First-principles data

We ran B2GP-PLYP-D3(BJ)//ωB97X-D3(BJ) on electron-impact ion-pair formation from gas-phase La(OH)$_2$ yielding La(OH)⁺ and OH⁻ (remark: not checked against measurements) and found that its thermochemical threshold energy at 0 K is 8.88 eV.

When the gas-phase ion-pair formation e⁻ + SiCpF2 → SiCpF⁺ + F⁻ + e⁻ is calculated with PBE0-D3(BJ)//ωB97X-D3(BJ) (remark: not checked against measurements), the thermochemical threshold energy at 0 K is 9.12 eV.

When HF adsorbed on fluorinated wurtzite ZnO(0001), with 5.6 bridging F per nm² (adsorbed as the whole molecule, 0.92 per square nanometre) is calculated with RPBE-D3//r2SCAN+rVV10 (remark: not checked against measurements; the slab has an unscreened polarization field; a bond of the surface opens), the adsorption energy (negative if bound) is -0.83 eV.

We ran transition-state theory on RPBE//r2SCAN+rVV10 on the reaction In(CH3)3(g) + H* → In(CH3)2* + CH4(g) (exchange with a surface group; the molecule's C atom bonds to the surface group's H atom, and the rest of the molecule stays on the surface) at a surface N adatom on H-covered GaN(0001)-2×2 with N adatoms (1.05 nm² cell) (remark: not checked against measurements) and found that its log10 of the rate of crossing the barrier in s⁻¹ (from the gas at 1 Torr, per free site, 700 °C) is -6.6, its log10 of the rate of crossing the barrier in s⁻¹ (from the gas at 1 Torr, per free site, 900 °C) is -5.2 and its log10 of the rate of crossing the barrier in s⁻¹ (from the gas at 1 Torr, per free site, 1100 °C) is -4.2.